Calculated properties

Crystal  Space group  Method  Remark  top zone-centre optical mode [1/cm]
lithium vanadium niobium oxide Li2VNbO6  R-3, no. 148  DFT-PBEsol  without LO-TO splitting  866